Within r2SCAN meta-GGA, Bi2Ca7O10 (P2, no. 3) (no spin) is found to have a theoretical minimum direct band gap of 2.11 eV.
NaLaTa2O7 (I-4m2) was studied in HSE06 hybrid DFT, where its theoretical minimum direct band gap equals 4.13 eV, its density equals 6.53 g/cm^3 and its energy relative to competing phases equals 45 meV per atom.
Within HSE06 hybrid DFT, Te18Cl2 (C2) is found to have a theoretical minimum direct band gap of 0.91 eV.
MgLi2Ge (F-43m, no. 216) was studied in HSE06 hybrid DFT, where its theoretical minimum direct band gap equals 1.88 eV.
In experiments on CuBr (zinc blende, F-43m), the band gap is 2.91 eV (300 K). CuBr (P-43n, no. 218) was studied in HSE06 hybrid DFT, where its theoretical minimum direct band gap equals 1.90 eV.
Within r2SCAN meta-GGA, K2C2 (Pnma, no. 62) is found to have a theoretical minimum direct band gap of 4.23 eV.
Within HSE06 hybrid DFT, SnAg2Na2O4 (C2/m, no. 12) is found to have a theoretical minimum direct band gap of 2.71 eV.
When BiMgLi (F-43m) is measured, the band gap is 0.4 eV (antifluorite type). half-Heusler BiMgLi was studied in HSE06 hybrid DFT, where its theoretical minimum direct band gap equals 0.74 eV.
Within HSE06 hybrid DFT, Cu2GeTe3 (Cc, no. 9) is found to have a theoretical minimum direct band gap of 0.33 eV.
VRbCl3 (P6_3/mmc, no. 194) was studied in HSE06+D3, where its theoretical minimum direct band gap equals 4.43 eV and its density equals 3.29 g/cm^3.
RbAlSe2O8 (P-3m1, no. 164) was studied in r2SCAN meta-GGA, where its theoretical minimum direct band gap equals 3.94 eV.
Within HSE06 hybrid DFT, RbKO (Pnma) is found to have a theoretical minimum direct band gap of 3.05 eV.